With r2SCAN+rVV10, we obtain for Ba2CrNbO6 in Fm-3m (-1.6% uniaxial strain along [111]) (remark: not the ground state) a CBM effective mass of 0.61 mₑ.
Calculations on BiLa2O4Te2Y in Amm2 (ε_[010] = -1%, uniaxial) with PBEsol (remark: doubtful: the result may have an error that comes from the set-up or the analysis) yield a CBM effective mass of 1.19 mₑ.
With TASK, we obtain for HgSeTe2Zn2 in P3m1 a CBM effective mass of 0.11 mₑ.
With PBEsol, we obtain for delafossite silver indium oxide in R-3m (remark: doubtful: the gap is so narrow that the bands may be inverted) a CBM effective mass of 0.30 mₑ.